Computed values

r²SCAN+rVV10 gives RuTe<sub>2</sub>(100)/Y<sub>2</sub>SiO<sub>5</sub>(10-1) an ideal work of separation of 0.61 J/m^2, a minimum interfacial distance of 2.35 angstrom and an interfacial dipole energy of -0.13 eV. r2SCAN predicts that Nb<sub>3</sub>Ru deposited on a-ZrO<sub>2</sub> (remark: a learned potential made the glass) has a metal work function after separation from the dielectric of 3.945 eV and an unrelaxed interfacial separation energy per unit area of 3.263 J/m^2. r²SCAN+rVV10 gives Pm-3m LaPd3(100) on Fm-3m La(100) an ideal work of separation of 3.41 J/m^2, a minimum interfacial distance of 2.70 angstrom and a contact potential difference V<sub>CPD</sub> of 1.90 eV. r²SCAN+rVV10 with HSE06 band edges gives HfN(100) deposited on BaSe<sub>3</sub>(001) (remark: this method failed a lab check: a barrier's change between two metals on one substrate) a Schottky barrier to the conduction band of 0.68 eV and a Schottky barrier to the valence band of 1.18 eV. r²SCAN+rVV10 gives Re(0001) on top of Hf-terminated HfB<sub>2</sub>(0001) an ideal work of separation of 5.20 J/m^2, a work of adhesion (limited to the metal's work of cohesion) of 5.20 J/m^2, a Young–Dupré contact angle of 51 deg and an interface spacing of 2.45 angstrom. r2SCAN predicts that Sc3RuC4 on Ge(110) has an areal energy density of the interface of -0.12 J/m^2. dielectric-dependent PBE0 gives the a-Al<sub>0.5</sub>Si<sub>0.5</sub>O<sub>0.7</sub>N<sub>0.7</sub>/Si insulator-semiconductor interface (remark: a learned potential made the glass; this method failed its lab check) a computed insulator bandgap E<sub>g</sub> of 5.857 eV. r²SCAN+rVV10 with HSE06 band edges predicts that Pt(100) deposited on NdSF(001) (remark: this method failed a lab check: a barrier's change between two metals on one substrate; 4f levels left out) has a Schottky barrier to the conduction band of -0.03 eV and a Schottky barrier to the valence band of 2.08 eV. r2SCAN predicts that substitutional Y on the Ti site at the C49-TiSi<sub>2</sub>(021)/Si(110) interface (impurity sheet density 0.6×10¹⁴ cm⁻²) (remark: the contact is strongly strained; an idealized interface; this method failed its lab check) has an energy change on moving the dopant from bulk C49-TiSi<sub>2</sub> to the interface of -1.79 eV. a dielectric-dependent hybrid with spin–orbit coupling predicts that Ca0.5Pb0.5SnO3/La0.5Y0.5GaO3 on SrTiO3(001) (remark: this method failed a lab check: barrier for electrons) has a conduction band lineup (La<sub>0.5</sub>Y<sub>0.5</sub>GaO<sub>3</sub> measured from Ca<sub>0.5</sub>Pb<sub>0.5</sub>SnO<sub>3</sub>) of 1.260 eV. r²SCAN with HSE06 band edges gives TiP on a ZnO(10-10) substrate (remark: this method failed its lab check) a Schottky barrier to the conduction band of 0.06 eV and a Schottky barrier to the valence band of 2.44 eV. r²SCAN with HSE06 band edges gives Pt<sub>3</sub>In on a c-BN(001) substrate (remark: this method failed its lab check) a Schottky barrier to the conduction band of 4.02 eV and a Schottky barrier to the valence band of 1.76 eV. r²SCAN+rVV10 with HSE06 band edges gives monolayer MoSe2 on TiS2 (remark: this method failed a lab check: a barrier's change between two contacts, against spectra) a Schottky barrier to the conduction band of 1.72 eV and a Schottky barrier to the valence band of 0.085 eV. r²SCAN+rVV10 predicts that Pm-3n V3Sb(100) on P21 HfZrO4(001) [ferroelectric hafnia (100)] has a minimum interfacial distance of 1.91 angstrom and an interfacial dipole energy of -0.89 eV. r²SCAN+rVV10 with HSE06 band edges predicts that WC(10-11) deposited on CaCd<sub>2</sub>As<sub>2</sub>(0001) (remark: this method failed a lab check: a barrier's change between two metals on one substrate) has a Schottky barrier to the conduction band of 0.23 eV and a Schottky barrier to the valence band of 0.68 eV. r2SCAN gives Ni as an interstitial at the interface of SiO2 on Si(110), abrupt model (1.59×10¹⁴ per cm²) (remark: an idealized interface; this method failed its lab check) a segregation energy relative to bulk silicon of -0.11 eV and a ΔV<sub>dopant</sub> (electron energy, SiO<sub>2</sub> − Si) of -0.03 eV.